Calculated properties

DFT-PBEsol gives the (001) surface of Ti3V2N4 (space group C2/m) (6.2 Å film) a surface energy per unit area of 2.56 J/m2.
PET-OMAD-S (machine-learned potential) gives ZnIrMg (space group I4mm) a mean atomic volume of 14.7 Å³/atom.
DFT (r2SCAN) gives AgLaS2O8 (space group P-3m1) an a of 5.191 Å, a c-axis length of 7.671 Å, a D_calc of 4.071 g/cc, a mean nearest-neighbour distance of 1.646 Å and an average bond length from S to its 4 closest atoms of 1.477 Å.
hybrid DFT (HSE06) gives neutral antisite Al on the Zn sublattice (12-fold site) in AlZn2Au2 (space group P2/c) (cell size N_atoms = 30) an electronic DOS in a window of about ±0.4 eV centered on the Fermi energy of 0.238 states/eV per atom.